Computed values

tetragonal Ca2Pt4InSb3 (P-4m2, No. 115) / r2SCAN meta-GGA / wavelength (dip in reflectance) 450 nm / reflectance (dip in reflectance) 34 %
tetragonal Ca2Ge2Sb (P4/mbm, No. 127) / r²SCAN+rVV10 / wavelength (dip in reflectance) 410 nm / reflectance (dip in reflectance) 45 %
orthorhombic ordered ScIn0.5Al2.5 (Amm2, No. 38) / r2SCAN meta-GGA / wavelength (dip in reflectance) 520 nm / reflectance (dip in reflectance) 58 %
cubic Cu3Pd4O12 (Im-3, No. 204) / r2SCAN meta-GGA / wavelength (dip in reflectance) 580 nm / reflectance (dip in reflectance) 35 %
PaRu3H (Pm-3m) / r2SCAN meta-GGA / wavelength (dip in reflectance) 390 nm / reflectance (dip in reflectance) 40 %
SrZn2GaAl (Imm2) / r2SCAN meta-GGA / wavelength (dip in reflectance) 660 nm / reflectance (dip in reflectance) 46 %
Sc2Ir5Sn (Pbam) / r2SCAN meta-GGA / wavelength (dip in reflectance) 700 nm / reflectance (dip in reflectance) 51 %
Th4GeAsSe2 (P2/m) / r²SCAN+rVV10 / wavelength (dip in reflectance) 580 nm / reflectance (dip in reflectance) 25 %
orthorhombic MgZrIn (Amm2, No. 38) / r2SCAN meta-GGA / wavelength (dip in reflectance) 440 nm / reflectance (dip in reflectance) 47 %
tetragonal SrCu2GeSi (I4mm, No. 107) / r2SCAN meta-GGA / wavelength (dip in reflectance) 610 nm / reflectance (dip in reflectance) 34 %
tetragonal SrMgIn2 (P4/mmm, No. 123) / r2SCAN meta-GGA / wavelength (dip in reflectance) 540 nm / reflectance (dip in reflectance) 57 %
tetragonal Sr2Mg4Zn3Ga (P-4m2, No. 115) / r2SCAN meta-GGA / wavelength (dip in reflectance) 400 nm / reflectance (dip in reflectance) 57 %
Mn3RhN antiperovskite / r2SCAN meta-GGA / wavelength (dip in reflectance) 510 nm / reflectance (dip in reflectance) 50 %
cubic YNi4Sn (F-43m, No. 216) / r2SCAN meta-GGA / wavelength (dip in reflectance) 410 nm / reflectance (dip in reflectance) 44 %
Mg2ZnIn (P4/mmm) / r2SCAN meta-GGA / wavelength (dip in reflectance) 710 nm / reflectance (dip in reflectance) 68 %
orthorhombic NbNiCu (Imm2, No. 44) / r2SCAN meta-GGA / wavelength (dip in reflectance) 570 nm / reflectance (dip in reflectance) 53 %